Relaxed structures from a DFT study of acetic acid adsorbed on fluorinated bixbyite In2O3(111), with 10.1 F per nm²

They can include metastable forms and reference structures, such as a clean host or a free molecule. Learned potentials proposed many of the starting structures, and made any amorphous part.

A slab (C2F18H4In48O65), relaxed in r2SCAN+rVV10 with the first 40 atoms held:
137
Lattice="14.3236 0 0 -7.1618 12.4046 0 0 0 30" pbc="T T F"
O -0.072 6.263 5
O 1.769 9.211 5
O -1.705 9.331 5
O 3.417 6.011 5.369
O -3.668 6.436 5.37
O 0.243 12.359 5.369
O 10.505 0.03 5.508
O 8.788 2.981 5.468
O 1.933 3.287 5.507
O 5.347 3.3 5.468
O 7.343 6.12 5.468
O 9.039 9.083 5.508
In -0.003 8.268 5.784
In 6.966 1.944 5.857
In 9.152 5.06 5.857
In 5.36 5.396 5.857
In -1.804 5.543 5.966
In 3.259 8.071 5.965
In -1.462 11.191 5.966
In 10.611 2.016 6.104
In 3.6 2.203 6.105
In 1.517 5.307 6.093
In 7.268 8.181 6.105
In -3.327 8.433 6.094
In 1.802 11.065 6.093
In 0.326 2.225 6.333
In -5.4 11.005 6.333
In 5.066 11.575 6.333
O 1.904 0.682 6.372
O 12.775 1.308 6.37
O 6.798 10.41 6.373
O 5.116 0.781 6.595
O 11.085 4.04 6.595
O 5.277 7.579 6.595
O -0.346 4.232 6.854
O 3.665 9.989 6.854
O -3.326 10.585 6.854
O 1.596 7.308 7.069
O -1.633 7.364 7.07
O 0.03 10.133 7.069
O 7.243 2.202 7.922
O 5.421 5.048 7.943
O 8.8 5.146 7.923
O 10.555 1.808 8.209
O 3.434 2.371 8.213
O 7.465 8.18 8.234
O 1.982 11.608 8.349
O 1.91 4.911 8.373
O -3.928 8.288 8.367
O 0.307 2 8.503
O -5.609 11.139 8.486
O 5.313 11.678 8.468
In 2.054 0.84 8.847
In 5.354 1.291 8.755
In 12.58 1.349 8.781
In 10.511 4.036 8.754
In 5.609 7.085 8.806
In 6.865 10.194 8.828
In 7.147 4.067 8.972
In 0.012 4.185 8.989
In -3.583 10.296 8.977
In 3.561 10.323 8.974
In 8.737 1.154 9.095
In 8.925 6.939 9.142
In 1.764 6.985 9.115
In -2.067 7.392 9.121
In 0.256 10.483 9.139
In 3.778 4.273 9.163
O -1.947 3.403 9.547
O 5.183 9.051 9.518
O -3.236 12.328 9.497
O -0.284 6.332 9.6
O -1.586 9.477 9.569
O 6.856 0.101 9.657
O 1.818 9.049 9.736
O 10.791 5.923 9.779
O 3.796 6.473 9.754
O 5.477 3.08 9.929
O 8.93 3.236 9.944
O 7.099 5.912 9.944
O 12.749 0.932 10.888
O 1.784 0.833 10.953
O 7.183 10.462 10.963
O 3.726 10.782 11.048
O 0.139 4.049 11.14
O -3.822 10.178 11.143
O 9.088 0.821 11.157
O 3.271 4.059 11.21
O 8.803 7.528 11.217
F 1.695 6.438 11.317
O -2.023 7.477 11.521
O 0.163 10.574 11.541
F 5.871 7.462 11.602
In -1.609 2.955 11.676
In -1.706 9.502 11.737
In -3.647 12.279 11.711
In 0.095 0.032 11.829
In -0.364 6.174 11.795
In 5.348 9.512 11.768
In 7.147 0.226 11.855
F 7.09 3.577 11.942
In 3.749 6.424 11.912
In 2 9.586 11.919
O 5.223 1.005 12.003
In 7.415 5.938 12.037
In 10.54 6.46 11.957
In 10.906 0.187 12.076
In 9.123 2.918 12.07
In 4.951 3.052 12.067
In 8.786 9.4 12.152
F 5.366 5.204 12.332
F -2.151 4.966 12.376
In 1.684 3.691 12.516
O 9.256 4.973 12.457
F 0.299 8.17 12.533
O 3.604 8.418 12.467
O 11.027 2.218 12.631
F 0.033 2.023 12.919
F -2.216 10.999 13.046
F -5.431 11.458 13
F 5.555 11.631 12.97
F 2.949 2.206 13.166
F 6.986 9.2 13.213
F 2.398 11.299 13.226
F 7.916 1.559 13.312
F -4.089 8.241 13.271
F 0.343 5.103 13.47
F 2.929 5.246 13.481
F 7.136 6.268 14.009
O 5.388 3.311 14.167
H 6.158 5.5 14.811
C 4.955 3.99 15.115
O 5.443 5.141 15.444
H 3.492 2.547 15.666
C 3.858 3.51 16.004
H 3.059 4.252 16.003
H 4.23 3.441 17.027

A slab (C2F18H4In48O65), relaxed in r2SCAN+rVV10 with the first 40 atoms held:
137
Lattice="14.3236 0 0 -7.1618 12.4046 0 0 0 30" pbc="T T F"
O -0.072 6.263 5
O 1.769 9.211 5
O -1.705 9.331 5
O 3.417 6.011 5.369
O -3.668 6.436 5.37
O 0.243 12.359 5.369
O 10.505 0.03 5.508
O 8.788 2.981 5.468
O 1.933 3.287 5.507
O 5.347 3.3 5.468
O 7.343 6.12 5.468
O 9.039 9.083 5.508
In -0.003 8.268 5.784
In 6.966 1.944 5.857
In 9.152 5.06 5.857
In 5.36 5.396 5.857
In -1.804 5.543 5.966
In 3.259 8.071 5.965
In -1.462 11.191 5.966
In 10.611 2.016 6.104
In 3.6 2.203 6.105
In 1.517 5.307 6.093
In 7.268 8.181 6.105
In -3.327 8.433 6.094
In 1.802 11.065 6.093
In 0.326 2.225 6.333
In -5.4 11.005 6.333
In 5.066 11.575 6.333
O 1.904 0.682 6.372
O 12.775 1.308 6.37
O 6.798 10.41 6.373
O 5.116 0.781 6.595
O 11.085 4.04 6.595
O 5.277 7.579 6.595
O -0.346 4.232 6.854
O 3.665 9.989 6.854
O -3.326 10.585 6.854
O 1.596 7.308 7.069
O -1.633 7.364 7.07
O 0.03 10.133 7.069
O 7.242 2.203 7.921
O 5.419 5.047 7.942
O 8.799 5.146 7.922
O 10.555 1.809 8.21
O 3.436 2.372 8.213
O 7.463 8.18 8.234
O 1.984 11.61 8.349
O 1.911 4.912 8.371
O -3.928 8.289 8.368
O 0.308 1.999 8.503
O -5.608 11.136 8.486
O 5.314 11.677 8.469
In 2.055 0.839 8.844
In 5.353 1.293 8.755
In 12.581 1.349 8.782
In 10.511 4.036 8.754
In 5.605 7.084 8.804
In 6.866 10.194 8.83
In 7.145 4.069 8.968
In 0.015 4.184 8.992
In -3.58 10.296 8.979
In 3.562 10.323 8.974
In 8.737 1.155 9.094
In 8.925 6.94 9.139
In 1.765 6.984 9.115
In -2.067 7.392 9.121
In 0.258 10.481 9.137
In 3.777 4.273 9.165
O -1.946 3.402 9.55
O 5.184 9.05 9.522
O -3.235 12.329 9.497
O -0.284 6.33 9.599
O -1.585 9.477 9.57
O 6.859 0.102 9.65
O 1.821 9.049 9.733
O 10.789 5.923 9.777
O 3.796 6.473 9.758
O 5.48 3.081 9.935
O 8.926 3.238 9.944
O 7.098 5.913 9.94
O 1.778 0.817 10.946
O 12.747 0.931 10.891
O 7.181 10.458 10.967
O 3.725 10.783 11.047
O 0.143 4.05 11.144
O -3.816 10.179 11.148
O 9.085 0.83 11.161
O 3.255 4.054 11.202
O 8.799 7.529 11.215
F 1.691 6.46 11.317
O -2.026 7.476 11.518
O 0.169 10.575 11.534
F 5.866 7.455 11.617
In -1.604 2.954 11.679
In -1.699 9.499 11.74
In -3.65 12.281 11.712
In 0.093 0.03 11.832
In 7.147 0.226 11.842
In -0.366 6.173 11.794
In 5.347 9.51 11.77
In 3.749 6.419 11.92
In 2.001 9.583 11.917
O 5.226 0.996 12.001
F 7.092 3.55 11.986
In 7.408 5.943 12.029
In 10.538 6.46 11.954
In 10.907 0.187 12.077
In 9.131 2.92 12.067
In 4.928 3.047 12.068
In 8.789 9.401 12.152
F 5.363 5.178 12.301
F -2.16 4.963 12.369
In 1.684 3.699 12.536
O 9.25 4.974 12.453
F 0.285 8.18 12.536
O 3.604 8.419 12.466
O 11.029 2.216 12.634
F 0.035 2.02 12.92
F -5.432 11.455 13.003
F 5.554 11.624 12.971
F 2.96 2.192 13.127
F -2.203 10.991 13.057
F 6.991 9.183 13.213
F 2.397 11.301 13.227
F 7.92 1.537 13.334
F -4.094 8.234 13.273
F 0.322 5.105 13.472
F 2.905 5.26 13.468
F 7.116 6.159 14.016
O 5.361 3.178 14.179
H 7.055 4.844 14.69
C 6.281 3.066 15.003
O 7.172 3.98 15.225
H 5.93 1.01 15.398
C 6.38 1.87 15.888
H 7.414 1.675 16.159
H 5.818 2.083 16.801

A slab (C2F18H4In48O65), relaxed in r2SCAN+rVV10 with the first 40 atoms held:
137
Lattice="14.3236 0 0 -7.1618 12.4046 0 0 0 30" pbc="T T F"
O -0.072 6.263 5
O 1.769 9.211 5
O -1.705 9.331 5
O 3.417 6.011 5.369
O -3.668 6.436 5.37
O 0.243 12.359 5.369
O 10.505 0.03 5.508
O 8.788 2.981 5.468
O 1.933 3.287 5.507
O 5.347 3.3 5.468
O 7.343 6.12 5.468
O 9.039 9.083 5.508
In -0.003 8.268 5.784
In 6.966 1.944 5.857
In 9.152 5.06 5.857
In 5.36 5.396 5.857
In -1.804 5.543 5.966
In 3.259 8.071 5.965
In -1.462 11.191 5.966
In 10.611 2.016 6.104
In 3.6 2.203 6.105
In 1.517 5.307 6.093
In 7.268 8.181 6.105
In -3.327 8.433 6.094
In 1.802 11.065 6.093
In 0.326 2.225 6.333
In -5.4 11.005 6.333
In 5.066 11.575 6.333
O 1.904 0.682 6.372
O 12.775 1.308 6.37
O 6.798 10.41 6.373
O 5.116 0.781 6.595
O 11.085 4.04 6.595
O 5.277 7.579 6.595
O -0.346 4.232 6.854
O 3.665 9.989 6.854
O -3.326 10.585 6.854
O 1.596 7.308 7.069
O -1.633 7.364 7.07
O 0.03 10.133 7.069
O 7.239 2.194 7.918
O 5.435 5.053 7.933
O 8.788 5.149 7.925
O 10.553 1.806 8.21
O 3.437 2.382 8.214
O 7.473 8.165 8.246
O 1.906 4.919 8.361
O -3.94 8.286 8.361
O 1.977 11.604 8.352
O 0.319 1.992 8.499
O -5.607 11.15 8.488
O 5.311 11.668 8.466
In 5.361 1.289 8.733
In 12.585 1.343 8.77
In 10.514 4.038 8.771
In 5.616 7.087 8.797
In 6.872 10.192 8.824
In 2.06 0.846 8.858
In 7.162 4.076 8.94
In 0.012 4.184 8.986
In -3.578 10.288 8.969
In 3.561 10.318 8.976
In 8.737 1.146 9.098
In 3.775 4.305 9.118
In 1.754 6.991 9.12
In -2.099 7.367 9.132
In 0.247 10.478 9.143
In 8.942 6.929 9.192
O -1.932 3.381 9.532
O 5.197 9.043 9.539
O -3.224 12.334 9.486
O -0.293 6.325 9.595
O -1.588 9.463 9.567
O 6.847 0.107 9.672
O 3.802 6.489 9.738
O 1.82 9.052 9.729
O 10.776 5.905 9.778
O 5.473 3.099 9.891
O 8.904 3.215 9.939
O 7.07 5.894 9.976
O 12.788 0.917 10.874
O 1.835 0.879 10.987
O 7.189 10.47 10.951
O 3.729 10.774 11.047
O 0.194 4.028 11.123
O -3.831 10.188 11.114
O 9.089 0.804 11.164
O 3.307 4.192 11.206
F 1.683 6.47 11.315
O 8.834 7.504 11.267
O -2.069 7.466 11.516
O 0.158 10.563 11.532
In -1.566 2.923 11.658
F 5.824 7.368 11.684
In -1.725 9.475 11.736
In -3.614 12.251 11.684
In 0.126 0.038 11.831
In -0.395 6.176 11.78
In 5.332 9.488 11.757
In 7.141 0.21 11.865
In 3.77 6.378 11.918
In 1.989 9.563 11.917
O 5.22 1.044 12.044
In 4.928 3.073 11.952
F 7.023 3.499 12.047
In 10.92 0.168 12.085
In 9.132 2.872 12.058
In 7.403 5.904 12.06
In 8.751 9.411 12.138
F -2.162 4.903 12.152
In 10.526 6.471 12.17
O 9.209 4.9 12.413
O 3.594 8.393 12.443
In 1.698 3.761 12.543
F 0.259 8.174 12.533
O 11.053 2.192 12.616
F 5.373 5.127 12.696
F 0.103 2.037 12.929
F -2.18 11.034 13.003
F -5.428 11.474 12.996
F 5.57 11.663 12.972
F 6.916 9.249 13.191
F 2.402 11.273 13.225
F 7.93 1.509 13.339
F 3.162 2.476 13.251
F -4.089 8.508 13.294
F 0.245 5.09 13.464
F 2.818 5.341 13.496
F 7.686 6.678 13.917
O -3.078 6.238 14.227
H 8.827 6.437 14.814
C 10.723 6.217 15.353
O 9.459 6.303 15.605
H -1.755 5.724 16.292
C -2.737 6.1 16.564
H -2.628 7.097 16.998
H 11.111 5.469 17.312

A slab (C2F18H4In48O65), relaxed in r2SCAN+rVV10 with the first 40 atoms held:
137
Lattice="14.3236 0 0 -7.1618 12.4046 0 0 0 30" pbc="T T F"
O -0.072 6.263 5
O 1.769 9.211 5
O -1.705 9.331 5
O 3.417 6.011 5.369
O -3.668 6.436 5.37
O 0.243 12.359 5.369
O 10.505 0.03 5.508
O 8.788 2.981 5.468
O 1.933 3.287 5.507
O 5.347 3.3 5.468
O 7.343 6.12 5.468
O 9.039 9.083 5.508
In -0.003 8.268 5.784
In 6.966 1.944 5.857
In 9.152 5.06 5.857
In 5.36 5.396 5.857
In -1.804 5.543 5.966
In 3.259 8.071 5.965
In -1.462 11.191 5.966
In 10.611 2.016 6.104
In 3.6 2.203 6.105
In 1.517 5.307 6.093
In 7.268 8.181 6.105
In -3.327 8.433 6.094
In 1.802 11.065 6.093
In 0.326 2.225 6.333
In -5.4 11.005 6.333
In 5.066 11.575 6.333
O 1.904 0.682 6.372
O 12.775 1.308 6.37
O 6.798 10.41 6.373
O 5.116 0.781 6.595
O 11.085 4.04 6.595
O 5.277 7.579 6.595
O -0.346 4.232 6.854
O 3.665 9.989 6.854
O -3.326 10.585 6.854
O 1.596 7.308 7.069
O -1.633 7.364 7.07
O 0.03 10.133 7.069
O 7.239 2.194 7.918
O 5.435 5.053 7.933
O 8.788 5.149 7.925
O 10.552 1.806 8.21
O 3.437 2.382 8.214
O 7.473 8.165 8.247
O 1.906 4.919 8.361
O -3.94 8.286 8.361
O 1.977 11.604 8.352
O 0.318 1.992 8.499
O -5.607 11.15 8.488
O 5.311 11.668 8.466
In 5.361 1.29 8.733
In 12.585 1.343 8.771
In 10.514 4.038 8.771
In 5.616 7.087 8.797
In 6.872 10.192 8.824
In 2.06 0.846 8.858
In 7.162 4.076 8.94
In 0.012 4.184 8.986
In -3.578 10.288 8.969
In 3.561 10.318 8.976
In 8.736 1.146 9.098
In 3.775 4.306 9.118
In 1.754 6.991 9.12
In -2.099 7.367 9.132
In 0.247 10.478 9.143
In 8.942 6.929 9.193
O -1.932 3.381 9.533
O 5.197 9.044 9.539
O -3.224 12.335 9.486
O -0.293 6.326 9.596
O -1.588 9.464 9.566
O 6.847 0.107 9.672
O 3.802 6.489 9.738
O 1.82 9.052 9.729
O 10.776 5.905 9.778
O 5.473 3.099 9.891
O 8.904 3.215 9.939
O 7.07 5.894 9.977
O 12.789 0.917 10.875
O 1.835 0.88 10.987
O 7.189 10.471 10.951
O 3.729 10.774 11.047
O 0.194 4.029 11.123
O -3.831 10.189 11.114
O 9.089 0.805 11.164
O 3.306 4.193 11.206
F 1.682 6.471 11.315
O 8.835 7.504 11.267
O -2.069 7.466 11.515
O 0.157 10.563 11.532
In -1.566 2.924 11.658
F 5.824 7.369 11.684
In -1.725 9.476 11.736
In -3.614 12.252 11.684
In 0.126 0.039 11.831
In -0.395 6.177 11.781
In 5.332 9.488 11.757
In 7.141 0.21 11.865
In 3.77 6.379 11.918
In 1.989 9.563 11.917
O 5.22 1.044 12.044
In 4.928 3.073 11.952
F 7.023 3.499 12.047
In 10.92 0.168 12.085
In 9.132 2.872 12.058
In 7.404 5.904 12.06
In 8.751 9.412 12.138
F -2.162 4.904 12.155
In 10.527 6.469 12.169
O 9.209 4.9 12.413
O 3.594 8.393 12.443
In 1.698 3.761 12.544
F 0.258 8.175 12.534
O 11.052 2.192 12.616
F 5.373 5.127 12.695
F 0.103 2.037 12.929
F -2.18 11.035 13.003
F -5.428 11.475 12.996
F 5.57 11.663 12.972
F 6.916 9.249 13.191
F 2.401 11.273 13.225
F 7.93 1.509 13.339
F 3.162 2.476 13.251
F -4.09 8.511 13.295
F 0.246 5.091 13.464
F 2.818 5.342 13.496
F 7.683 6.678 13.917
O -3.076 6.249 14.227
H 8.833 6.48 14.817
C -3.592 6.286 15.355
O 9.469 6.385 15.609
H -1.741 5.84 16.309
C -2.722 6.229 16.567
H -2.611 7.247 16.948
H -3.193 5.636 17.347
